Computed values

PBEsol on rescaled r2SCAN geometries run on Ru (ruthenium metal) in P6₃/mmc, F hopping between interstitial positions (remark: not checked against measurements; reaching this path from the most stable site may cost more) finished: migration barrier for diffusion along [001] (without zero-point energy) = 0.47 eV, migration barrier for diffusion along [001] (with zero-point energy from r2SCAN) = 0.46 eV
r2SCAN+rVV10 on rescaled r2SCAN geometries run on CuAl₂ (copper dialuminide) in I4/mcm, B hopping between interstitial positions (remark: not checked against measurements) finished: migration barrier for diffusion along [001] (without zero-point energy) = 0.31 eV, migration barrier for diffusion along [001] (with zero-point energy from r2SCAN) = 0.28 eV
RPBE on rescaled r2SCAN geometries run on IrO2 in P42/mnm, F migration by the interstitial mechanism (remark: not checked against measurements) finished: migration barrier for diffusion along [001] (without zero-point energy) = 0.30 eV, migration barrier for diffusion along [001] (with zero-point energy from r2SCAN) = 0.27 eV